Q: What does r2SCAN+U give for TlNpSn2I8 (#10)?
A: The net spin moment is 0.33 Bohr magnetons per atom.

Q: What does r2SCAN+rVV10 give for C28H10F10 (#2)?
A: The me* is 6.20 m_0.

Q: What does DFT-r2SCAN give for Nb4V2C3S3 (C2/c)?
A: The average volume per atom is 13.1 Å3/atom.

Q: What does r2SCAN+U give for Li4Cr3Ti5O16 (#8)?
A: The nearest-neighbour bond length d(Li–O) is 1.75 Å, the nearest-neighbour bond length d(Ti–O) is 1.92 Å and the nearest-neighbour bond length d(Cr–O) is 1.93 Å.